First-principles data

When an O atom (bonded to 2 In and 2 Ga; to 2 In and 1 Ga without the defect; 3.88 Å from the defect) at an O vacancy holding one H (charge -1; as H on metal; the missing O was bonded to 1 Ga and 2 Zn; nearest metals Zn at 1.3 Å, Zn at 1.6 Å, Ga at 1.7 Å, In at 3.1 Å and Zn at 3.5 Å) in low-density amorphous InGaZnO$_{4}$ (5.24 g/cm³) is calculated with LAK on r2SCAN geometries (remark: such values missed their lab check; a learned potential made the glass; metals trap two of the electrons, and in HSE06 such forms are almost never as stable as charge +1), the quadrupole coupling C_Q of ¹⁷O is 3.48 MHz.